Mg₃N₂ (R3̄c), electrons / r2SCAN+SOC / Seebeck coefficient at 300 K (doping 1e+18 per cm³): -294 μV/K / Seebeck coefficient at 300 K (doping 1e+19 per cm³): -121 μV/K / Seebeck coefficient at 300 K (doping 1e+20 per cm³): -32 μV/K
Ba₃Sc₂MoO₉ (P3̄m1), electrons / HSE06+SOC / Seebeck coefficient at 600 K (doping 1e+18 per cm³): -759 μV/K / Seebeck coefficient at 600 K (doping 1e+19 per cm³): -560 μV/K / Seebeck coefficient at 600 K (doping 1e+20 per cm³): -362 μV/K / Seebeck coefficient at 600 K (doping 1e+21 per cm³): -167 μV/K
Li₆Si₂O₇ (P4̄2₁m) / r2SCAN / isochoric specific heat at 298 K: 1.19 J/(g K)
BaFe2OS2 (Pmmn) / r2SCAN / rms displacement along one axis at 298 K (Ba): 0.101 Å / rms displacement along one axis at 298 K (Fe): 0.103 Å / rms displacement along one axis at 298 K (O): 0.109 Å / rms displacement along one axis at 298 K (S): 0.098 Å